We ran harmonic transition-state theory on r2SCAN+rVV10//rev-vdW-DF2 on the reaction HCOOH* → HCOO* + H* on Mo(321) precovered with 5.4 I per nm² (1.11 nm² cell) (remark: the same calculation in rev-vdW-DF2 missed its lab check on clean surfaces' barriers; any barrier to entering the layer is left out) and found that its base-10 logarithm of the reaction probability per incident gas molecule at 300 °C, if not blocked by the layer is -0.3.
When the reaction Ru(Me-amd)2(CO)2* → Ru(Me-amd)(CO)2* + Me-amd* on Ru(10-15) precovered with 5.9 CO per nm² (1.69 nm² cell, Me-amd: N,N'-dimethylacetamidinate) is calculated with harmonic transition-state theory on rev-vdW-DF2 (remark: this method missed its lab check on clean surfaces' barriers; any barrier to entering the layer is left out; may be too fast, as any rise to the separated fragments isn't counted), the base-10 logarithm of the reaction probability per incident gas molecule at 300 °C, if not blocked by the layer is 0.0.
When SiH₃Cl* ⟶ SiH₂Cl* + H* on a 5.1 nm⁻² F-precovered, Si-terminated PtSi(011) surface (b < a < c) (A = 1.58 nm²) is calculated with harmonic transition-state theory on rev-vdW-DF2 (remark: this method missed its lab check on clean surfaces' barriers; any barrier to entering the layer is left out), the base-10 logarithm of the reaction probability per incident gas molecule at 300 °C, if not blocked by the layer is -6.6.
We ran harmonic transition-state theory on r2SCAN+rVV10//rev-vdW-DF2 on the elementary step HCOOH* → COOH* + H* on Ir(211) precovered with 1.6 cyclopentadienyl groups per nm² (A = 1.82 nm²) (remark: the same calculation in rev-vdW-DF2 missed its lab check on clean surfaces' barriers; any barrier to entering the layer is left out) and found that its base-10 logarithm of the reaction probability per incident gas molecule at 300 °C, if not blocked by the layer is 0.0.
When the loss of one H atom from adsorbed (CH₃)₃CNH₂ to the Rh(111) surface, leaving CH₃C(CH₂)(CH₃)NH₂* and H*, at a CO precoverage of 7.9 per nm² (A = 1.01 nm²) is calculated with harmonic transition-state theory on rev-vdW-DF2 (remark: this method missed its lab check on clean surfaces' barriers; any barrier to entering the layer is left out; may be too fast, as any rise to the separated fragments isn't counted), the base-10 logarithm of the reaction probability per incident gas molecule at 300 °C, if not blocked by the layer is 0.0.
When the elementary step Co(CO)₃(NO)* → Co(CO)₃* + NO* over the Co/Si termination of CoSi(100) after deposition of 20.5 Co atoms per nm² (A = 1.17 nm²) is calculated with harmonic transition-state theory on RPBE//rev-vdW-DF2 (remark: may be too fast, as any rise to the separated fragments isn't counted), the log₁₀ of the surface reaction probability per collision from the gas phase at 300 °C is 0.0.
When the reaction Ni(dmap)2* → Ni(dmap)* + dmap* on Al/Ni-terminated NiAl(110) precovered with 4.9 C2H5 per nm² (1.64 nm² cell, dmap: 1-dimethylamino-2-propoxide) is calculated with harmonic transition-state theory on RPBE//rev-vdW-DF2 (remark: the layer rearranges into a higher form than its reference, and a lower one may exist; any barrier to entering the layer is left out; the saddle is mainly another motion than the bond's breaking; may be too fast, as any rise to the separated fragments isn't counted; DFT didn't follow the whole path), the base-10 logarithm of the reaction probability per incident gas molecule at 300 °C, if not blocked by the layer is -29.7.
We ran harmonic transition-state theory on rev-vdW-DF2 on the reaction SiH₃N(CH₃)₂* → N(CH₃)₂* + SiH₃* on Ni/Si-terminated NiSi(111) precovered with 2.6 PF₃ per nm² (A = 1.16 nm²) (remark: this method missed its lab check on clean surfaces' barriers; the saddle has no imaginary mode on a rigid slab; the layer rearranges into a higher form than its reference, and a lower one may exist; may be too fast, as any rise to the separated fragments isn't counted) and found that its base-10 logarithm of the reaction probability per incident gas molecule at 300 °C, if not blocked by the layer is 0.0.
When cleavage of RuCl₂(CO)₃* into RuCl(CO)₃* + Cl* on a RuAl(100) slab terminated by Al and pre-covered by 5.6 CH₃ per nm² (A = 1.07 nm²) is calculated with harmonic transition-state theory on rev-vdW-DF2 (remark: this method missed its lab check on clean surfaces' barriers; the layer rearranges into a higher form than its reference, and a lower one may exist; any barrier to entering the layer is left out; may be too fast, as any rise to the separated fragments isn't counted), the base-10 logarithm of the reaction probability per incident gas molecule at 300 °C, if not blocked by the layer is 0.0.
We ran harmonic transition-state theory on rev-vdW-DF2 on cleavage of TaI₅* into TaI₄* + I* on an Al₃Ta(110) slab terminated by Al and pre-covered by 3.6 CH₃CH(CH₂)CH₃ per nm² (A = 1.4 nm²) (remark: this method missed its lab check on clean surfaces' barriers; the layer rearranges into a higher form than its reference, and a lower one may exist; any barrier to entering the layer is left out; may be too fast, as any rise to the separated fragments isn't counted) and found that its base-10 logarithm of the reaction probability per incident gas molecule at 300 °C, if not blocked by the layer is -1.1.
When the splitting of SiH₃N(CH₃)₂* into N(CH₃)₂* and SiH₃* on the silicon-terminated (110) face of Mo₃Si already carrying 17.7 adsorbed molybdenum atoms per square nanometer (A = 1.35 nm²) is calculated with harmonic transition-state theory on r2SCAN+rVV10//rev-vdW-DF2 (remark: the same calculation in rev-vdW-DF2 missed its lab check on clean surfaces' barriers; may be too fast, as any rise to the separated fragments isn't counted; further bonds break past the saddle), the log₁₀ of the surface reaction probability per collision from the gas phase at 300 °C is 0.0.